Formula; Space group; Case; Method; Remark; Result
(110)-oriented HfTiMoNi surface; F4̄3m; 4.4 Å thick; mBEEF; -; work function Φ 4.0 eV
Mg₆Cd₉Bi₂Se₁₃; P1; dopants close together; r2SCAN meta-GGA; doubtful: the reference from which the result counts may be unsound; E_int of the pair (< 0 for attraction) -0.926 eV